Q: What does SCAN+rVV10 give for the (110) surface plane of VMoFe₂ in P4/mmm (slab thickness = 7.7 Å)?
A: The density of electronic states g(E) within roughly 0.2 eV on either side of the Fermi level is 0.933 states/eV per atom.

Q: What does DFT (PBEsol) give for a (112̄0)-cut slab of ScCu₄P₂ (film thickness ~8 Å, plane indexed on the ordered lattice)?
A: The computed VBM–CBM gap is 0.00 eV.

Q: What does DFT-LDA give for ScGa₂F₉ in P3̄m1 (remark: doubtful: it includes the strain energy of another functional's geometry)?
A: The energy of mixing ΔE_mix (reference states: ScF₃ and GaF₃, both in space group Pm3̄m) is -12.37 meV/atom.

Q: What does r²SCAN+D3(BJ) give for the (100) surface plane of SrAu₂Zn₂ in I4/mmm (slab thickness = 8.4 Å)?
A: The surface energy per unit area is 1.12 J/m².

Q: What does r²SCAN+D3(BJ) give for the (110) surface of RbScO2 in I-42d (6.3 Å film)?
A: The ionization potential is 4.49 eV.

Q: What does SevenNet-0 (machine-learned potential) give for Co₃Ag₂Al in C2/m?
A: The bulk modulus B is 144 GPa.

Q: What does HSE06 hybrid DFT give for a (100)-cut slab of SnTe₅ (thickness ≈ 11 Å, S substituted for the outermost Te)?
A: The density of electronic states g(E) within roughly 0.2 eV on either side of the Fermi level is 0.323 states/eV per atom.

Task: estimate the vdW-DF2 result for the (100) surface plane of TiNb₃Ga₂ in Cmmm (slab thickness = 10.7 Å).
Answer: vacuum work function 4.37 eV

Q: What does DFT (PBEsol) give for Ca6Mg2O in Fm-3m?
A: The lowest zone-centre optic mode frequency (negative when imaginary) is 42.61 cm^-1.

Task: estimate the DFT (PBEsol) result for Ti₃Nb₂C₂N₃ in I4/mmm.
Answer: lowest zone-centre optic mode frequency (negative when imaginary) 119.3 cm^-1

Q: What does r²SCAN+rVV10 give for Zn incorporated on the Ga sublattice in VFe₆Ga in P4/mmm (1/4 substitution) (remark: doubtful)?
A: The density of electronic states g(E) within roughly 0.4 eV on either side of the Fermi level is 0.576 states/eV per atom, the spin polarization near E_F is -25.69 %, the total spin moment m_s of the cell is 52.27 μ_B and the largest local magnetic moment (spin contribution) is 2.699 μ_B.

Q: What does HSE06 hybrid DFT give for Lu incorporated on the Sc sublattice in hexagonal delafossite ScCuO₂ (Lu doping level: 25%)?
A: The unit-cell edge length a is 3.280 Å, the lattice parameter c is 11.39 Å, the average distance from the dopant site to its 6 nearest neighbors is 2.193 Å and the relative change in volume per atom is 3.730 %.

Q: What does r²SCAN+D3(BJ) give for Mo₂WZrS₆Te₂ in Cm?
A: The density of electronic states g(E) within roughly 0.4 eV on either side of the Fermi level is 0.409 states/eV per atom and the energy of mixing ΔE_mix (reference states: W₃ZrS₆Te₂ and Mo₃ZrS₆Te₂, both in space group Imm2) is 5.462 meV/atom.

Q: What does PBEsol+SOC give for the (110) surface of NbCr in Pm-3m (4.3 Å film) (remark: doubtful: it includes the strain energy of another functional's geometry)?
A: The surface energy per unit area is 2.77 J/m².

Q: What does DFT (PBEsol) give for neutral interstitial Sr in SrAu₃Ge in C2/m (30-atom supercell) (remark: doubtful: the average over energy may be far from the value at the Fermi level itself, and can even change the other way)?
A: The density of electronic states g(E) within roughly 0.4 eV on either side of the Fermi level is 0.378 states/eV per atom.

Q: What does DFT (PBEsol) give for Mn2Ru4SbAs in P4/mmm?
A: The energy of mixing ΔE_mix (reference states: MnRu₂Sb and MnRu₂As, both in space group Fm3̄m) is 8.302 meV/atom.